r²SCAN predicts that the (110) surface of CsBeAsO4 (Pna21) has a γ_surf of 0.38 J m-2.
r²SCAN gives the (103) surface of Fe₄CoAl (P4/mmm) a γ_surf of 2.31 J m-2.
HSE06, with r2SCAN's spin-orbit correction gives Bi₂InSe₄I (Cmcm) (light: 638, lifetime: 1, gap: HSE06, bands: semilocal) a calculated bandgap of the PV cell absorber of 1.46 eV.
AFQMC on cohesion (with the RPA's size correction) gives Ba₄P₂O (I4/mmm) an auxiliary-field QMC cohesive energy E_coh of 4.088 eV atom⁻¹ and a relative correlation contribution to the cohesive energy of 41 %.
r²SCAN gives BaLaMgRuO₆ (I-4) a mean atomic volume of 12.7 Å^3/atom.
HSE predicts that BiMn₂SbO₆ (Pnma) has a decrease in HSE06 E_g on switching to the FM configuration of 0.43 eV and a HSE06 band gap in the ferromagnetic state of 1.80 eV.
r2SCAN+rVV10 predicts that the (01-18) surface of ordered MgTe₀.₂₅Se₀.₇₅ (R-3m) has a γ_surf of 0.48 J m-2.
r2SCAN+rVV10 predicts that Hg₂CdTe₃ (Cc) has a ρ of 7.15 g/cm3, a signed distance to the hull of all other phases (positive above) of 4 meV/atom and a cohesive energy E_c of 2.00 eV atom⁻¹.
r²SCAN gives the (131) surface of Fe₃Al₂Si₄ (Cmcm) (non-spin-polarized) a γ_surf of 2.14 J m-2.
r²SCAN predicts that the (100) surface of Ti₆IrGa (Pm-3) has a vacuum work function of 3.79 eV.
the RPA on a reaction (on r2SCAN's orbitals) predicts that TiS (P-6m2) has a RPA average voltage vs. Li down to 0.05 V of 0.71 V.
HSE predicts that GeSiS₃ (P2₁/c) has a magnetic moment per atom of 0.00 μB/atom.
r²SCAN predicts that Ti4N (C2/m) has a calculated E_gap of 0.00 eV.
r²SCAN predicts that Fe9Pb2Ge7 (P6/mmm) has a magnetic moment per atom of 0.00 μB/atom.
r²SCAN predicts that the (411) surface of La₁₂Ni₆Pb (Im-3) (non-spin-polarized) has a vacuum work function of 2.71 eV.
r²SCAN gives the (001) surface of Sr₂Cu₂CoO₂S₂ (I4/mmm) a γ_surf of 0.85 J m-2.